Computed values

With MACE-MPA-0 (machine-learned potential), we obtain for BiTiO3 in R3m a formation enthalpy of -2.2 eV per atom.
With PW91, we obtain for HfZrO4 in Cmmm, #65 a formation enthalpy of -3.5 eV per atom.
Calculations on GaVC2 in R3m, #160 with PET-MAD-S 1.6 (machine-learned potential) yield a formation enthalpy of 0.3 eV per atom.
With DFT-r2SCAN, we obtain for Ag2Cu3 in R-3m a formation enthalpy of 0.1 eV per atom.
Calculations on BaFe9Sn4 in I4/mcm with DFT-PBE yield a formation enthalpy of 0.0 eV per atom.
Calculations on NiAuSn6Bi2 in C2, #5 with AM05 (remark: doubtful: it includes the strain energy of another functional's geometry) yield a formation enthalpy of -0.1 eV per atom.
With PBE+U, we obtain for Rb2KFeO3 in C2/m, #12 a formation enthalpy of -1.6 eV per atom.
Calculations on Pb2SnTiO6 in I4mm with DFT-r2SCAN yield a formation enthalpy of -2.1 eV per atom.